formula, case, method, remark, result
AlH3(N(CH3)3)* → AlH2(N(CH3)3)* + H* on Rh(111) precovered with 6.0 Cl per nm², slab cell with a surface area of 1.01 nm², harmonic transition-state theory on r²SCAN+rVV10//rev-vdW-DF2, "the same calculation in rev-vdW-DF2 missed its lab check on clean surfaces' barriers; an adsorbed state may be short-lived; it may split as it lands; the saddle has no imaginary mode on a rigid slab; the saddle is mainly another motion than the bond's breaking; the slab's lower magnetic state isn't used; may be too fast, as any rise to the separated fragments isn't counted", log10 of the forward rate constant in s⁻¹ at 200 °C 12.6; log10 of the forward rate constant in s⁻¹ at 300 °C 12.6; log10 of the forward rate constant in s⁻¹ at 400 °C 12.6
reaction Ru(hfac)2(CO)2* → Ru(CF3C(O)CC(CF3)O)(hfac)(CO)2* + H* on Ru(0001) precovered with 23.9 B per nm², "1.59 nm² cell, hfac: hexafluoroacetylacetonate", harmonic transition-state theory on r²SCAN+rVV10//rev-vdW-DF2, "the same calculation in rev-vdW-DF2 missed its lab check on clean surfaces' barriers; the barrier may be too high, as the path starts above the reactants' lowest state; the search may have missed a lower arrangement of the layer; may be too fast, as any rise to the separated fragments isn't counted", log10 of the forward rate constant in s⁻¹ at 200 °C 0.0; log10 of the forward rate constant in s⁻¹ at 300 °C 2.3; log10 of the forward rate constant in s⁻¹ at 400 °C 3.9; log10 of the reactive sticking coefficient at 300 °C -6.2